At the r2SCAN meta-GGA level, a (101) slab of ScIn (space group P4/mmm, #123) shows a γ_surf of 1.11 J m-2.
At the r2SCAN meta-GGA level, a (20-1) slab of Sc8As4Se3 (space group C2/m, #12) shows a γ_surf of 0.68 J m-2.
According to r2SCAN meta-GGA, a (21-30) slab of γ-MoC has a γ_surf of 3.64 J m-2.
At the r2SCAN meta-GGA level, a (100) slab of TiGeF6 (space group Fm-3m, #225) (remark: perhaps lowered by a distortion) shows a γ_surf of 0.07 J m-2.
At the r2SCAN+rVV10 level, a (0001) slab of YInSe2 (space group R-3m, #166) shows a γ_surf of 0.23 J m-2.
According to r2SCAN meta-GGA, the (113) surface of Fe3Co4Al (space group P4/mmm) has a γ_surf of 2.80 J m-2.
At the r2SCAN meta-GGA level, a (112) slab of BaNiH4 (space group Cmcm, #63) (spin polarisation off) shows a γ_surf of 0.39 J m-2.
At the r2SCAN meta-GGA level, a (210) slab of Mg6SiO8 (space group Fm-3m, #225) shows a γ_surf of 1.70 J m-2.